Simulation summary

At the mBEEF level, a neutral Ni vacancy in NbNi2 (I4/mmm) (27-atom cell, Ni-rich) (remark: doubtful: it includes the strain energy of another functional's geometry) shows a formation energy of 1.85 eV. According to hybrid DFT (HSE06), neutral Si_Ge (site 2 of 2) in Si4CGe3 (Pmm2) (32-atom supercell, referenced to the pure elements) (remark: doubtful: it includes the strain energy of another functional's geometry) has a formation energy of -0.04 eV. At the SevenNet-0 (machine-learned potential) level, neutral V_F (site 1 of 2) in K5F4Cl (R-3m) (40-atom supercell, referenced to the pure elements) shows a formation energy of 3.86 eV. According to DFT (r2SCAN), neutral C_i in Hf4ZrCN4 (I4mm) (50-atom supercell, referenced to the pure elements) (remark: doubtful) has a formation energy of 4.08 eV. According to DFT-LDA, neutral V_Zn (next to 1 Ti, 6 Zn and 7 Zr) in Zr5TiZn6 (Cmmm) (36-atom supercell, referenced to the pure elements) (remark: doubtful: it includes the strain energy of another functional's geometry) has a formation energy of 2.00 eV. According to MS1, a neutral Si-on-Ge antisite (site 8 of 9) in SnGe9Si2 (Cm) (36-atom cell, from the pure elements) (remark: doubtful: it includes the strain energy of another functional's geometry) has a formation energy of 0.09 eV. At the DFT (PBEsol) level, neutral V_Fe in TaFe2Al (P4/mmm) (32-atom supercell, referenced to the pure elements) shows a formation energy of 1.70 eV. At the optB86b-vdW level, a neutral Se vacancy (site 1 of 3) in Hf2Sn2S5Se3 (Pm) (24-atom cell, from the pure elements) (remark: doubtful: it includes the strain energy of another functional's geometry) shows a formation energy of 1.37 eV. According to DFT (PBEsol), neutral Bi_Te in La3Bi2Te (Immm) (30-atom supercell, referenced to the pure elements) has a formation energy of 1.13 eV. At the DFT-LDA level, neutral Sc_Hf (8-fold site) in ScHf2NbO8 (I-4) (24-atom supercell, referenced to the pure elements) (remark: doubtful: it includes the strain energy of another functional's geometry) shows a formation energy of 2.73 eV. According to MACE-MPA-0 (machine-learned potential), neutral V_S (site 1 of 3) in WMo3S6Te2 (P-6m2) (36-atom supercell, referenced to the pure elements) (remark: doubtful: it includes the strain energy of another functional's geometry) has a formation energy of 2.50 eV. At the DFT (r2SCAN) level, a neutral Mg-on-Cu antisite in Mg4IrCu (P4/mmm) (24-atom cell, from the pure elements) shows a formation energy of 0.62 eV. At the DFT (PBEsol) level, neutral V_Br in Cs2CuAuCl2Br4 (I4/mmm) (30-atom supercell, referenced to the pure elements) shows a formation energy of 1.37 eV. According to DFT (r2SCAN), neutral V_Co (site 1 of 3) in YCo3 (C2/m) (Y-rich limit, 36-atom supercell) (remark: doubtful) has a formation energy of 1.71 eV. According to hybrid DFT (HSE06), a neutral Si vacancy (site 5 of 13) in Sn3Si13 (Cm) (32-atom cell, Si-rich) (remark: doubtful: it includes the strain energy of another functional's geometry) has a formation energy of 2.23 eV. According to DFT (r2SCAN), neutral V_Si in Ti2NbSi2 (P4/mbm) (30-atom supercell, referenced to the pure elements) has a formation energy of 3.55 eV. At the DFT (r2SCAN) level, neutral V_C in TaNbCN (P63mc) (32-atom supercell, referenced to the pure elements) shows a formation energy of 1.53 eV. At the hybrid DFT (HSE06) level, a neutral La vacancy (next to 4 La and 12 Pd) in La3Pd8Cu (Cm) (36-atom cell, from the pure elements) (remark: doubtful: it includes the strain energy of another functional's geometry) shows a formation energy of 2.53 eV. At the DFT (PBEsol) level, neutral V_Sb in In2GaAsSb2 (I-4m2) (30-atom supercell, referenced to the pure elements) (remark: doubtful) shows a formation energy of 2.19 eV. According to DFT (PBEsol), neutral Sb_In (next to 1 As and 3 Sb) in In4P2AsSb (P3m1) (32-atom supercell, referenced to the pure elements) has a formation energy of 1.16 eV. At the PET-OMat-S (machine-learned potential) level, neutral H_i in Sr2NiAuN (P4/mmm) (30-atom supercell, referenced to the pure elements) shows a formation energy of 0.05 eV. At the DFT (PBEsol) level, neutral Sn_Ge (next to 1 Si and 3 Sn) in ordered Sn0.2Ge0.6Si0.2 (P1) (30-atom supercell, referenced to the pure elements) shows a formation energy of 0.50 eV. According to r2SCAN+rVV10, a neutral S vacancy (next to 3 Pb) in PbSnS2 (P3m1) (36-atom cell, from the pure elements) has a formation energy of 2.33 eV. At the PET-OMAD-S (machine-learned potential) level, a neutral W-on-Ni antisite (site 3 of 3) in WNi7 (P-6m2) (24-atom cell, W-rich) shows a formation energy of 0.51 eV. According to TM, neutral V_Ti (next to 2 Au, 4 Nb and 2 Ti) in Ti5Nb2Au (I4/mmm) (32-atom supercell, referenced to the pure elements) (remark: doubtful: it includes the strain energy of another functional's geometry) has a formation energy of 2.19 eV. According to SOGGA, a neutral S vacancy (site 5 of 5) in HfTi4S10 (P-3m1) (45-atom cell, from the pure elements) (remark: doubtful: it includes the strain energy of another functional's geometry) has a formation energy of 3.66 eV. At the SCAN+rVV10 level, neutral N_i in Ti3TaAl2N2 (P3m1) (32-atom supercell, referenced to the pure elements) (remark: doubtful: it includes the strain energy of another functional's geometry) shows a formation energy of -1.33 eV. At the r2SCAN+rVV10 level, a neutral Li-on-Al antisite (site 1 of 2) in LiHAlPO5 (P-1) (36-atom cell, from the pure elements) shows a formation energy of 8.51 eV. According to BEEF-vdW, neutral N_i in Ta2Al (I41/amd) (Al-rich limit, 24-atom supercell) (remark: doubtful: it includes the strain energy of another functional's geometry) has a formation energy of -0.98 eV. At the SOGGA level, neutral V_Y (site 2 of 2) in Y2Sc5InN8 (R3m) (48-atom supercell, referenced to the pure elements) (remark: doubtful: it includes the strain energy of another functional's geometry) shows a formation energy of 8.77 eV. According to GAM, neutral In_Se (next to 3 In) in InGaSSe (R3m) (32-atom supercell, referenced to the pure elements) (remark: doubtful: it includes the strain energy of another functional's geometry) has a formation energy of 2.50 eV. According to DFT (r2SCAN), neutral Rh_Mo in ordered W0.5Mo0.5Rh (Pmm2) (32-atom supercell, referenced to the pure elements) has a formation energy of -0.39 eV.